{"formula": "the reaction Cu(CH3CH(CH2)CH3)* → Cu* + CH3CH(CH2)CH3* on Al/Cu-terminated η2-CuAl(001) (axes b < c < a)", "xc": "rev-vdW-DF2", "remark": "this method puts whole depositions too far uphill", "reaction energy E_rxn, non-interacting separate adsorbates [eV]": 0.03}
{"formula": "glassy As2Se3", "case": "reaction As-Se + NH3 → As-NH2 + H-Se of one molecule with one As-Se bond, scission of a representative 2.5 Å bond, with 3 Se around the attacked arsenic and 2 As subtending 88° at the leaving selenium", "xc": "r2SCAN+rVV10", "remark": "this method missed its lab check on reaction energies; a learned potential made the glass; the attacked bond doesn't fully break", "product-state energy with the free molecule plus empty glass as the zero of energy (negative = more stable) [eV]": 1.02}
{"formula": "dissociation of adsorbed Si3H8 into adsorbed SiH3SiH2 and SiH3 on Si-terminated NbSi2(10-12) with 5.2 preadsorbed I atoms per nm²", "case": "periodic surface cell of 1.53 square nanometres", "xc": "r2SCAN+rVV10//rev-vdW-DF2", "remark": "not checked against measurements; an adsorbed state may be short-lived; the layer rearranges into a higher form than its reference, and a lower one may exist", "reaction energy E_rxn, non-interacting separate adsorbates [eV]": -1.03}
{"formula": "the reaction SiCl* → Cl* + Si* on Si-terminated NiSi2(111) precovered with 15.6 Si per nm²", "case": "1.15 nm² cell", "xc": "r2SCAN+rVV10//rev-vdW-DF2", "remark": "not checked against measurements; the surface itself rearranges", "reaction energy E_rxn, non-interacting separate adsorbates [eV]": 0.21}